{"formula": "Ni on the Si site at the (114)[1-10] symmetric tilt grain boundary in C11b WSi2", "case": "solute on the Si site 0.2 Å away from the interface plane, boundary area of 0.82 nm² per solute atom", "xc": "r2SCAN", "remark": "not checked against measurements", "segregation energy from a substitutional site in bulk WSi2 (negative if bound) [eV]": -1.98}